DFT results

Calculations on the reaction O-AlMeCl* + H2O → O-AlMe(OH)* + HCl (co-reactant's ligand exchange; following O-H* + AlMe2Cl → O-AlMeCl* + CH4; the grafted Al is bonded to one O and one OH of the surface) on (101) surface of α-cristobalite SiO₂ with 4.9 Q³ silanols per nm² (1.63 nm² cell) with r2SCAN+rVV10 (remark: includes a rearrangement of the surface) yield a ZPE correction to the pre-reaction adsorption energy of 0.11 eV.
Calculations on the etch step (*N)2ZrF2 + HCl(g) → (*N)ZrClF2 + *NH (HCl breaking the Zr-N back bond; once the site has reacted with 1 HF; Zr in place of the reacting Si atom; the site also has a dative bond to *NH; the site also has a dative bond to *NH2) on β-Si3N4(0001) with 6.0 NH2 and 6.0 NH per nm² (1.50 nm² cell) with r2SCAN+rVV10 (remark: a proton is already shared or passed in the adsorbed state) yield a zero-point energy correction to the adsorption energy prior to reaction of 0.18 eV.
With r2SCAN+rVV10, we obtain for the reaction O-Zr(NEtMe)3* + H2O → O-Zr(NEtMe)2(OH)* + HNEtMe (co-reactant's ligand exchange; following O-H* + Zr(NEtMe)4 → O-Zr(NEtMe)3* + HNEtMe; the grafted Zr is bonded to one O and one OH of the surface) on hexagonal La₂O₃(0001) hydroxylated to 10.0 OH/nm² (1.20 nm² cell) a ZPE correction to the adsorption energy of the unreacted adsorbed state of 0.11 eV and a zero-point vibrational contribution to the energy of reaction, from isolated reactants to isolated products of 0.12 eV.
Calculations on the etch step *AlF + HF(g) → *AlF-F + H (on 1 N) (HF splitting its H-F bond) on AlN(0001) with ¾ ML of F (1 ML = one per top Al) (at a site with one Al that starts bonded to F at 1.67, N at 1.91, N at 1.93 and N at 1.93 Å, 1.00 nm² cell) with r2SCAN+rVV10 (remark: the polar slab has an unscreened field) yield a zero-point energy correction to the adsorption energy prior to reaction of 0.07 eV and a change in zero-point energy from the separated reactants to the product of 0.12 eV.
Calculations on the reaction O-H* + Sn(hmds)2 → O-Sn(hmds)* + SiMe3(NHSiMe3) (first ligand exchange; hmds = bis(trimethylsilyl)amido) on hydroxylated rutile SnO₂(110) (4.7 terminal OH nm⁻², 4.7 bridging OH nm⁻²) (1.29 nm² cell) with r2SCAN+rVV10 (remark: sensitive to the slab's thickness) yield a ZPE correction to the adsorption energy of the unreacted adsorbed state of -0.01 eV.
Calculations on the reaction InMe3 → InMe2* + Me* (dissociative adsorption) on unpassivated GaAs(110) surface (1.35 nm² cell) with r2SCAN+rVV10 yield a ZPE correction to the adsorption energy of the unreacted adsorbed state of 0.04 eV and a zero-point vibrational energy (ZPVE) correction to the reaction energy of the product relative to the separated reactants of 0.07 eV.
Calculations on the reaction AsH2C(CH3)3(g) + Cl* → AsHC(CH3)3* + HCl(g) (exchange with a surface group; the molecule's H atom bonds to the surface group's Cl atom, and the rest of the molecule stays on the surface) at a surface Ga atom on otherwise clean GaP(110) (a neighbouring P bears H, 1.25 nm² cell) with r2SCAN+rVV10 yield a ZPE correction to the pre-reaction adsorption energy of 0.02 eV and a vibrational zero-point energy of the separated products relative to the separated reactants of -0.06 eV.
Calculations on the etch step *TiBr3 + HBr(g) → *TiBr3-Br + H (on 1 O), where Br is shared with Ti (HBr splitting its H-Br bond; once the site has reacted with 3 HBr) on bare anatase TiO2(001) (1.28 nm² cell) with r2SCAN+rVV10 (remark: the surface is metastable, as it has a lower form) yield a ZPE correction to the adsorption energy before reaction of 0.04 eV.
Calculations on the reaction Si-H* + NiCp2 → Si-Ni(C5H5)* + CpH (ligand exchange on a hydrogen-ended surface) on Si(100) (2×1) surface with two H per dimer, one on each dimer atom (1.18 nm² cell) with r2SCAN+rVV10 yield a ZPE correction to the adsorption energy of the unreacted adsorbed state of 0.01 eV and a zero-point vibrational contribution to the energy of reaction, from isolated reactants to isolated products of 0.06 eV.
Calculations on the etch step (*C)2(*CF)CF + H(g) → (*C)(*CF)CHF + *C• (H• breaking the C-C back bond) on diamond(100)-(2×1):F, one F on each dimer atom (1.01 nm² cell) with r2SCAN+rVV10 yield a ZPE correction to the adsorption energy before reaction of 0.02 eV and a zero-point vibrational energy correction to the reaction energy, separated reactants to product of 0.32 eV.
With r2SCAN+rVV10, we obtain for the ligand transfer F* + Ga(NMe2)3 → NMe2* + GaF(NMe2)2, which hands NMe2 to a top Ga atom (originally bonded to 5 F) on GaF3(01-12) at its fivefold site (2.01 nm² cell) a ZPE correction to the adsorption energy before reaction of 0.11 eV.
With r2SCAN+rVV10, we obtain for the etch step (*Ge)2(*GeH)GeI + HI(g) → (*Ge)2GeI2 + *GeH2 (HI breaking the Ge-Ge dimer bond) on germanium (100) surface in the 2×1 reconstruction with one hydrogen atom at each end of every dimer (1.28 nm² cell) a zero-point energy correction to the adsorption energy prior to reaction of 0.02 eV and a change in zero-point energy from the separated reactants to the product of 0.08 eV.